Computed values

Hf2Sn [I4/mcm], keeping the Hf2Ge lattice by r²SCAN => resistivity from phonons at 300 K (in the basal plane) 27.19 μΩ cm, resistivity from phonons at 300 K (along c) 12.08 μΩ cm, electron-phonon coupling constant λ 0.209, electrons' mean free path at 300 K 13.72 nm
TiZrV2N4 [P3m1], keeping the TiNbV2N4 lattice by GGA-PBEsol => resistivity from phonons at 300 K (in the basal plane) 63.26 μΩ cm, resistivity from phonons at 300 K (along c) 29.85 μΩ cm, electron-phonon coupling constant λ 0.807, electrons' mean free path at 300 K 2.807 nm
LaAl2B2 [P-3m1] by GGA-PBEsol => resistivity from phonons at 300 K (in the basal plane) 20.07 μΩ cm, resistivity from phonons at 300 K (along c) 19.53 μΩ cm, electron-phonon coupling constant λ 0.374, electrons' mean free path at 300 K 7.588 nm
MoP [P-6m2], +1% biaxial strain in the (0001) plane by GGA-PBEsol => resistivity from phonons at 300 K (in the basal plane) 11.95 μΩ cm, resistivity from phonons at 300 K (along c) 8.673 μΩ cm, electron-phonon coupling constant λ 0.267, electrons' mean free path at 300 K 10.75 nm
BaIr2BP [I4mm] by r²SCAN => resistivity from phonons at 300 K (in the basal plane) 35.53 μΩ cm, resistivity from phonons at 300 K (along c) 30.57 μΩ cm, electron-phonon coupling constant λ 0.235, electrons' mean free path at 300 K 10.25 nm
TiPdRhGa [I-4m2] by r²SCAN (remark: doubtful) => resistivity from phonons at 300 K (in the basal plane) 61.10 μΩ cm, resistivity from phonons at 300 K (along c) 24.84 μΩ cm, electron-phonon coupling constant λ 0.160, electrons' mean free path at 300 K 11.32 nm
LaRhBN [P4/nmm] by GGA-PBEsol (remark: doubtful) => resistivity from phonons at 300 K (in the basal plane) 16.16 μΩ cm, electron-phonon coupling constant λ 0.294
PtRh3 [P4/mmm] by GGA-PBEsol => resistivity from phonons at 300 K (in the basal plane) 5.882 μΩ cm, resistivity from phonons at 300 K (along c) 7.030 μΩ cm, electron-phonon coupling constant λ 0.357, electrons' mean free path at 300 K 7.302 nm
Mo2Al3 [P4/m] by r²SCAN => resistivity from phonons at 300 K (in the basal plane) 65.29 μΩ cm, resistivity from phonons at 300 K (along c) 22.31 μΩ cm, electron-phonon coupling constant λ 0.541, electrons' mean free path at 300 K 5.123 nm
LaCaSi4 [I-4m2], keeping the SrCaSi4 lattice by GGA-PBEsol => resistivity from phonons at 300 K (in the basal plane) 27.27 μΩ cm, resistivity from phonons at 300 K (along c) 54.68 μΩ cm, electron-phonon coupling constant λ 0.507, electrons' mean free path at 300 K 5.965 nm
Hf2Zr3Rh [R-3m] by r²SCAN => resistivity from phonons at 300 K (in the basal plane) 109.1 μΩ cm, resistivity from phonons at 300 K (along c) 60.50 μΩ cm, electron-phonon coupling constant λ 0.800, electrons' mean free path at 300 K 1.750 nm
HfCuGa2 [P4/mmm], on the lattice of TaCuGa2 by GGA-PBEsol => resistivity from phonons at 300 K (in the basal plane) 13.17 μΩ cm, resistivity from phonons at 300 K (along c) 9.057 μΩ cm, electron-phonon coupling constant λ 0.262, electrons' mean free path at 300 K 13.01 nm
TiRuPt [P63/mmc] by r²SCAN => resistivity from phonons at 300 K (in the basal plane) 44.56 μΩ cm, resistivity from phonons at 300 K (along c) 22.83 μΩ cm, electron-phonon coupling constant λ 0.512, electrons' mean free path at 300 K 4.639 nm
LaAl [P63/mmc] by r²SCAN => resistivity from phonons at 300 K (in the basal plane) 71.01 μΩ cm, resistivity from phonons at 300 K (along c) 57.03 μΩ cm, electron-phonon coupling constant λ 0.630, electrons' mean free path at 300 K 3.311 nm
Pd6GeSi2 [P-6] by r²SCAN => resistivity from phonons at 300 K (in the basal plane) 20.43 μΩ cm, resistivity from phonons at 300 K (along c) 20.10 μΩ cm, electron-phonon coupling constant λ 0.313, electrons' mean free path at 300 K 10.15 nm
NbVC [P4/nmm] by r²SCAN => resistivity from phonons at 300 K (in the basal plane) 12.63 μΩ cm, electron-phonon coupling constant λ 0.330, electrons' mean free path at 300 K 9.619 nm
HfNi6Sn [P4/mmm] by r²SCAN => resistivity from phonons at 300 K (in the basal plane) 17.90 μΩ cm, resistivity from phonons at 300 K (along c) 19.65 μΩ cm, electron-phonon coupling constant λ 0.087, electrons' mean free path at 300 K 18.44 nm
HfMo3C2N2 [P-3m1], on the lattice of NbMo3C2N2 by GGA-PBEsol => resistivity from phonons at 300 K (in the basal plane) 40.65 μΩ cm, resistivity from phonons at 300 K (along c) 111.1 μΩ cm, electron-phonon coupling constant λ 0.600, electrons' mean free path at 300 K 6.251 nm
Hf3NbRh2 [P4/mmm] by GGA-PBEsol (remark: doubtful) => resistivity from phonons at 300 K (in the basal plane) 21.84 μΩ cm, resistivity from phonons at 300 K (along c) 62.02 μΩ cm, electron-phonon coupling constant λ 0.527, electrons' mean free path at 300 K 5.072 nm
ZnAu [R-3m], 4 + 4 superlattice by GGA-PBEsol => resistivity from phonons at 300 K (in the basal plane) 6.877 μΩ cm, resistivity from phonons at 300 K (along c) 11.39 μΩ cm, electron-phonon coupling constant λ 0.486, electrons' mean free path at 300 K 12.56 nm [observed: ZnAu (Pm-3m): resistivity = 7.9 μΩ cm (298 K)]
AlZr [P4/nmm] by r²SCAN => resistivity from phonons at 300 K (in the basal plane) 24.97 μΩ cm, resistivity from phonons at 300 K (along c) 70.33 μΩ cm, electron-phonon coupling constant λ 0.763, electrons' mean free path at 300 K 3.545 nm [observed: AlZr (Cmcm): resistivity = 105 μΩ cm (293 K)]
Lu2PtAg [P4/mmm] by r²SCAN => resistivity from phonons at 300 K (in the basal plane) 16.47 μΩ cm, resistivity from phonons at 300 K (along c) 17.46 μΩ cm, electron-phonon coupling constant λ 0.524, electrons' mean free path at 300 K 5.941 nm
face-centered cubic Au, +1.5% strain along the [111] axis, no transverse cell relaxation by GGA-PBEsol => resistivity from phonons at 300 K (in the basal plane) 2.578 μΩ cm, resistivity from phonons at 300 K (along c) 2.702 μΩ cm, electron-phonon coupling constant λ 0.180, electrons' mean free path at 300 K 33.57 nm [observed: unstrained Au (Fm-3m): resistivity = 2.4 μΩ cm (bulk value), electron–phonon coupling constant = 0.13 (femtosecond pump-probe reflectivity); unstrained Au (fcc, Fm-3m): resistivity = 2.3 μΩ cm (293 K)]
Ta [Im-3m], -0.5% biaxial strain in the (111) plane by GGA-PBEsol => resistivity from phonons at 300 K (in the basal plane) 12.43 μΩ cm, resistivity from phonons at 300 K (along c) 12.44 μΩ cm, electron-phonon coupling constant λ 0.948, electrons' mean free path at 300 K 3.673 nm [observed: unstrained Ta (Im-3m): resistivity = 12.5 μΩ cm, resistivity = 12.4 μΩ cm (bulk), electron–phonon coupling constant = 0.69 (empirical, from tunnelling or Tc measurements)]